First-principles data

r²SCAN gives TlBi2 (P6/mmm) a lowest zone-centre optic mode frequency (negative when imaginary) of 32.36 cm⁻¹.
EAM (force field) gives FeCoNi (Pmm2) a lowest zone-centre optic mode frequency (negative when imaginary) of 62.02 cm⁻¹.
PBE+D3(BJ) predicts that MgZnCl4 (C2/m) (+0.8% biaxial strain in the (100) plane) has a lowest zone-centre optic mode frequency (negative when imaginary) of 88.51 cm⁻¹.
PBEsol predicts that MgZn3O4 (P-4m2) has a lowest zone-centre optic mode frequency (negative when imaginary) of 101.1 cm⁻¹.
RPBE predicts that ordered Ge0.75Si0.25 (P-3m1) has a lowest zone-centre optic mode frequency (negative when imaginary) of 54.48 cm⁻¹.
PBE predicts that InGaAlP3 (P3m1) (under uniaxial strain of -0.75% in the [1-100] direction) has a lowest zone-centre optic mode frequency (negative when imaginary) of 59.65 cm⁻¹.
PET-OMat-S (machine-learned potential) gives CrFeCo4Ge2 (R-3m) a lowest zone-centre optic mode frequency (negative when imaginary) of 127.7 cm⁻¹.
MACE-MPA-0 (machine-learned potential) gives Te2MoO9 (Cmmm) a lowest zone-centre optic mode frequency (negative when imaginary) of -265.6 cm⁻¹.